According to SCAN, Pd3Ni3Sn2 (Pmm2, #25) has a theoretical band gap Eg of 0.0 eV.